Relaxed structures from a DFT study of CCHCHCC adsorbed on Ir(211) precovered with 3.7 O per nm²

They can include metastable forms and reference structures, such as a clean host or a free molecule. Learned potentials proposed many of the starting structures, and made any amorphous part.

A slab (C5H2Ir72O4), relaxed in rev-vdW-DF2 with the first 36 atoms held:
83
Lattice="10.5678 0 0 -2.1136 10.3543 0 0 0 25" pbc="T T F"
Ir 9.511 0.863 6
Ir 7.397 2.589 6
Ir 5.284 4.314 6
Ir 3.17 6.04 6
Ir 1.057 7.766 6
Ir -1.057 9.492 6
Ir 3.523 0 6.788
Ir 1.409 1.726 6.788
Ir -0.705 3.451 6.788
Ir 7.75 5.177 6.788
Ir 5.636 6.903 6.788
Ir 3.523 8.629 6.788
Ir 5.988 0.863 7.575
Ir 3.875 2.589 7.575
Ir 1.761 4.314 7.575
Ir -0.352 6.04 7.575
Ir 8.102 7.766 7.575
Ir 5.988 9.492 7.575
Ir 0 0 8.363
Ir 8.454 1.726 8.363
Ir 6.341 3.451 8.363
Ir 4.227 5.177 8.363
Ir 2.114 6.903 8.363
Ir 0 8.629 8.363
Ir 2.466 0.863 9.151
Ir 0.352 2.589 9.151
Ir 8.806 4.314 9.151
Ir 6.693 6.04 9.151
Ir 4.579 7.766 9.151
Ir 2.466 9.492 9.151
Ir 7.045 0 9.938
Ir 4.932 1.726 9.938
Ir 2.818 3.451 9.938
Ir 0.705 5.177 9.938
Ir -1.409 6.903 9.938
Ir 7.045 8.629 9.938
Ir 9.487 0.847 10.712
Ir 7.388 2.577 10.696
Ir 5.273 4.288 10.712
Ir 3.153 6.019 10.702
Ir 1.043 7.748 10.692
Ir -1.075 9.47 10.702
Ir 1.391 1.709 11.462
Ir 9.845 3.432 11.469
Ir 7.735 5.156 11.469
Ir 5.623 6.883 11.462
Ir 3.501 8.614 11.483
Ir 1.4 10.33 11.483
Ir 6.007 0.886 12.286
Ir 3.882 2.586 12.284
Ir 1.775 4.308 12.275
Ir -0.36 6.032 12.253
Ir 8.092 7.778 12.275
Ir 5.984 9.498 12.286
Ir 0.002 0.001 13.101
Ir 8.446 1.752 13.114
Ir 6.369 3.45 13.114
Ir 4.228 5.18 13.101
Ir 2.125 6.911 13.111
Ir 0.006 8.643 13.11
Ir 2.388 0.894 13.769
Ir 0.34 2.568 13.768
Ir 8.835 4.349 13.809
Ir 6.676 6.024 13.769
Ir 4.625 7.696 13.77
Ir 2.454 9.477 13.952
Ir 4.895 1.714 14.648
Ir 0.665 5.211 14.614
Ir -1.365 6.871 14.614
Ir 4.925 10.316 14.65
Ir 2.804 3.459 14.664
C 0.756 7.399 14.747
Ir 7.054 8.619 14.665
C 1.544 8.372 15.412
C 5.296 0.02 15.673
O 4.121 2.875 15.982
O 1.859 4.571 15.974
O 8.34 7.919 15.97
O 6.218 9.79 15.983
C 1.826 8.734 16.747
C 2.699 9.801 16.889
H 1.38 8.205 17.593
H 3.012 10.197 17.858

A slab (C5H2Ir72O4), relaxed in rev-vdW-DF2 with the first 36 atoms held:
83
Lattice="10.5678 0 0 -2.1136 10.3543 0 0 0 25" pbc="T T F"
Ir 9.511 0.863 6
Ir 7.397 2.589 6
Ir 5.284 4.314 6
Ir 3.17 6.04 6
Ir 1.057 7.766 6
Ir -1.057 9.492 6
Ir 3.523 0 6.788
Ir 1.409 1.726 6.788
Ir -0.705 3.451 6.788
Ir 7.75 5.177 6.788
Ir 5.636 6.903 6.788
Ir 3.523 8.629 6.788
Ir 5.988 0.863 7.575
Ir 3.875 2.589 7.575
Ir 1.761 4.314 7.575
Ir -0.352 6.04 7.575
Ir 8.102 7.766 7.575
Ir 5.988 9.492 7.575
Ir 0 0 8.363
Ir 8.454 1.726 8.363
Ir 6.341 3.451 8.363
Ir 4.227 5.177 8.363
Ir 2.114 6.903 8.363
Ir 0 8.629 8.363
Ir 2.466 0.863 9.151
Ir 0.352 2.589 9.151
Ir 8.806 4.314 9.151
Ir 6.693 6.04 9.151
Ir 4.579 7.766 9.151
Ir 2.466 9.492 9.151
Ir 7.045 0 9.938
Ir 4.932 1.726 9.938
Ir 2.818 3.451 9.938
Ir 0.705 5.177 9.938
Ir -1.409 6.903 9.938
Ir 7.045 8.629 9.938
Ir 9.508 0.854 10.696
Ir 7.388 2.563 10.678
Ir 5.276 4.287 10.68
Ir 3.15 6.016 10.693
Ir 1.035 7.753 10.694
Ir -1.066 9.486 10.696
Ir 1.39 1.706 11.47
Ir 9.838 3.432 11.469
Ir 7.734 5.162 11.479
Ir 5.627 6.897 11.472
Ir 3.51 8.614 11.482
Ir 1.393 10.332 11.474
Ir 6.004 0.87 12.284
Ir 3.898 2.58 12.266
Ir 1.738 4.335 12.277
Ir -0.352 6.065 12.285
Ir 8.097 7.771 12.284
Ir 6.004 9.506 12.282
Ir 0.003 0.003 13.097
Ir 8.44 1.73 13.083
Ir 6.373 3.441 13.124
Ir 4.197 5.215 13.135
Ir 0 8.643 13.094
Ir 2.085 6.934 13.164
Ir 2.487 0.848 13.791
Ir 0.309 2.606 13.78
Ir 8.842 4.302 13.789
Ir 2.432 9.53 13.783
Ir 6.721 6.022 13.891
Ir 4.541 7.821 13.878
Ir 2.688 3.316 14.549
C 5.548 4.558 14.604
Ir 0.721 5.108 14.639
C 3.368 6.364 14.65
Ir 7.034 0.002 14.659
Ir 4.89 1.835 14.715
Ir 9.12 6.938 14.657
Ir 7.035 8.626 14.666
C 4.662 3.816 15.438
C 2.958 5.674 15.847
O -0.119 6.243 15.924
O 6.159 1.133 15.973
O 8.274 7.995 16.028
O 6.151 9.711 16.007
C 3.545 4.374 16.202
H 2.436 6.238 16.631
H 3.28 3.941 17.169

A slab (C5H2Ir72O4), relaxed in rev-vdW-DF2 with the first 36 atoms held:
83
Lattice="10.5678 0 0 -2.1136 10.3543 0 0 0 25" pbc="T T F"
Ir 9.511 0.863 6
Ir 7.397 2.589 6
Ir 5.284 4.314 6
Ir 3.17 6.04 6
Ir 1.057 7.766 6
Ir -1.057 9.492 6
Ir 3.523 0 6.788
Ir 1.409 1.726 6.788
Ir -0.705 3.451 6.788
Ir 7.75 5.177 6.788
Ir 5.636 6.903 6.788
Ir 3.523 8.629 6.788
Ir 5.988 0.863 7.575
Ir 3.875 2.589 7.575
Ir 1.761 4.314 7.575
Ir -0.352 6.04 7.575
Ir 8.102 7.766 7.575
Ir 5.988 9.492 7.575
Ir 0 0 8.363
Ir 8.454 1.726 8.363
Ir 6.341 3.451 8.363
Ir 4.227 5.177 8.363
Ir 2.114 6.903 8.363
Ir 0 8.629 8.363
Ir 2.466 0.863 9.151
Ir 0.352 2.589 9.151
Ir 8.806 4.314 9.151
Ir 6.693 6.04 9.151
Ir 4.579 7.766 9.151
Ir 2.466 9.492 9.151
Ir 7.045 0 9.938
Ir 4.932 1.726 9.938
Ir 2.818 3.451 9.938
Ir 0.705 5.177 9.938
Ir -1.409 6.903 9.938
Ir 7.045 8.629 9.938
Ir 9.488 0.85 10.712
Ir 7.39 2.579 10.697
Ir 5.282 4.292 10.703
Ir 3.16 6.009 10.691
Ir 1.054 7.741 10.714
Ir -1.068 9.479 10.703
Ir 1.381 1.719 11.484
Ir 9.847 3.437 11.472
Ir 7.749 5.157 11.483
Ir 5.62 6.88 11.452
Ir 3.513 8.625 11.473
Ir 1.41 10.33 11.498
Ir 5.994 0.871 12.285
Ir 3.892 2.591 12.263
Ir 1.775 4.316 12.271
Ir -0.366 6.062 12.275
Ir 8.092 7.786 12.277
Ir 5.981 9.495 12.276
Ir 10.556 0.019 13.096
Ir 8.428 1.723 13.085
Ir 6.361 3.449 13.107
Ir 4.23 5.189 13.102
Ir 2.151 6.924 13.101
Ir -0.019 8.655 13.071
Ir 2.38 0.862 13.769
Ir 8.774 4.321 13.844
Ir 6.67 6.019 13.762
Ir 4.626 7.702 13.766
Ir 0.384 2.585 13.859
Ir 2.423 9.45 13.984
Ir 2.835 3.443 14.6
Ir 0.702 5.236 14.64
Ir 9.086 6.921 14.584
Ir 4.919 10.328 14.645
Ir 4.919 1.734 14.655
Ir 7.059 8.651 14.669
C 1.405 7.004 14.987
O -0.473 3.719 15.333
C 1.795 8.218 15.525
C 5.274 0.052 15.67
O 3.994 2.885 15.974
O 8.287 7.858 16.019
O 6.202 9.815 15.979
C 2.047 8.677 16.841
C 2.775 9.846 16.925
H 1.735 8.1 17.715
H 3.087 10.305 17.866

A slab (C5H2Ir72O4), relaxed in rev-vdW-DF2 with the first 36 atoms held:
83
Lattice="10.5678 0 0 -2.1136 10.3543 0 0 0 25" pbc="T T F"
Ir 9.511 0.863 6
Ir 7.397 2.589 6
Ir 5.284 4.314 6
Ir 3.17 6.04 6
Ir 1.057 7.766 6
Ir -1.057 9.492 6
Ir 3.523 0 6.788
Ir 1.409 1.726 6.788
Ir -0.705 3.451 6.788
Ir 7.75 5.177 6.788
Ir 5.636 6.903 6.788
Ir 3.523 8.629 6.788
Ir 5.988 0.863 7.575
Ir 3.875 2.589 7.575
Ir 1.761 4.314 7.575
Ir -0.352 6.04 7.575
Ir 8.102 7.766 7.575
Ir 5.988 9.492 7.575
Ir 0 0 8.363
Ir 8.454 1.726 8.363
Ir 6.341 3.451 8.363
Ir 4.227 5.177 8.363
Ir 2.114 6.903 8.363
Ir 0 8.629 8.363
Ir 2.466 0.863 9.151
Ir 0.352 2.589 9.151
Ir 8.806 4.314 9.151
Ir 6.693 6.04 9.151
Ir 4.579 7.766 9.151
Ir 2.466 9.492 9.151
Ir 7.045 0 9.938
Ir 4.932 1.726 9.938
Ir 2.818 3.451 9.938
Ir 0.705 5.177 9.938
Ir -1.409 6.903 9.938
Ir 7.045 8.629 9.938
Ir 9.488 0.85 10.711
Ir 7.389 2.579 10.695
Ir 5.279 4.29 10.712
Ir 3.155 6.015 10.701
Ir 1.053 7.749 10.698
Ir -1.07 9.477 10.704
Ir 1.375 1.718 11.482
Ir 9.847 3.436 11.468
Ir 7.744 5.153 11.487
Ir 5.623 6.881 11.454
Ir 3.519 8.627 11.472
Ir 1.401 10.334 11.485
Ir -0.375 6.042 12.24
Ir 5.999 0.872 12.284
Ir 3.89 2.588 12.267
Ir 1.78 4.319 12.274
Ir 8.09 7.779 12.281
Ir 5.986 9.495 12.285
Ir 10.561 0.017 13.095
Ir 8.433 1.72 13.085
Ir 6.367 3.448 13.117
Ir 4.219 5.188 13.115
Ir 2.138 6.907 13.115
Ir 0.009 8.639 13.095
Ir 2.382 0.872 13.767
Ir 8.765 4.318 13.848
Ir 6.677 6.012 13.761
Ir 4.623 7.693 13.766
Ir 0.386 2.57 13.864
Ir 2.433 9.462 13.944
Ir 2.824 3.456 14.608
Ir 0.683 5.219 14.571
Ir -1.385 6.964 14.613
Ir 4.909 10.302 14.649
Ir 4.921 1.706 14.659
Ir 7.069 8.603 14.673
C 0.796 7.287 14.764
O -0.489 3.687 15.324
C 1.547 8.323 15.394
C 3.158 10.351 15.665
O 4.01 2.892 15.954
O 8.285 7.882 16.038
O 6.21 9.795 15.968
C 1.812 8.7 16.729
C 2.674 9.775 16.878
H 1.373 8.164 17.575
H 2.98 10.172 17.849

A slab (C5H2Ir72O4), relaxed in rev-vdW-DF2 with the first 36 atoms held:
83
Lattice="10.5678 0 0 -2.1136 10.3543 0 0 0 25" pbc="T T F"
Ir 9.511 0.863 6
Ir 7.397 2.589 6
Ir 5.284 4.314 6
Ir 3.17 6.04 6
Ir 1.057 7.766 6
Ir -1.057 9.492 6
Ir 3.523 0 6.788
Ir 1.409 1.726 6.788
Ir -0.705 3.451 6.788
Ir 7.75 5.177 6.788
Ir 5.636 6.903 6.788
Ir 3.523 8.629 6.788
Ir 5.988 0.863 7.575
Ir 3.875 2.589 7.575
Ir 1.761 4.314 7.575
Ir -0.352 6.04 7.575
Ir 8.102 7.766 7.575
Ir 5.988 9.492 7.575
Ir 0 0 8.363
Ir 8.454 1.726 8.363
Ir 6.341 3.451 8.363
Ir 4.227 5.177 8.363
Ir 2.114 6.903 8.363
Ir 0 8.629 8.363
Ir 2.466 0.863 9.151
Ir 0.352 2.589 9.151
Ir 8.806 4.314 9.151
Ir 6.693 6.04 9.151
Ir 4.579 7.766 9.151
Ir 2.466 9.492 9.151
Ir 7.045 0 9.938
Ir 4.932 1.726 9.938
Ir 2.818 3.451 9.938
Ir 0.705 5.177 9.938
Ir -1.409 6.903 9.938
Ir 7.045 8.629 9.938
Ir 9.495 0.846 10.7
Ir 7.377 2.576 10.705
Ir 5.264 4.311 10.711
Ir 3.164 6.007 10.714
Ir 1.045 7.75 10.691
Ir -1.067 9.485 10.69
Ir 5.63 6.9 11.437
Ir 1.396 1.701 11.481
Ir 9.842 3.438 11.469
Ir 7.72 5.173 11.484
Ir 3.514 8.6 11.476
Ir 1.388 10.343 11.485
Ir 5.984 0.873 12.284
Ir 3.904 2.595 12.28
Ir 1.768 4.319 12.278
Ir -0.342 6.048 12.253
Ir 8.094 7.743 12.264
Ir 5.966 9.504 12.281
Ir 0.001 0.008 13.082
Ir 8.467 1.724 13.099
Ir 6.355 3.452 13.1
Ir 2.081 6.917 13.08
Ir 0.003 8.633 13.106
Ir 4.215 5.146 13.204
Ir 0.291 2.653 13.775
Ir 8.773 4.302 13.769
Ir 4.546 7.753 13.805
Ir 2.507 9.429 13.774
Ir 2.453 0.806 13.95
Ir 6.727 6.047 13.861
Ir 2.713 3.41 14.577
Ir 0.747 5.106 14.625
Ir 9.101 6.954 14.63
Ir 7.122 8.681 14.625
Ir 4.905 1.673 14.654
Ir 4.966 10.319 14.675
C -1.35 9.109 14.768
O 4.979 6.07 14.902
C -0.578 10.104 15.425
C 3.148 1.78 15.667
O 6.257 1.219 15.943
O -0.096 6.257 15.855
O 6.213 9.646 16.024
C 1.79 0.144 16.752
C 2.663 1.217 16.883
H -0.778 9.987 17.604
H 2.979 1.619 17.849
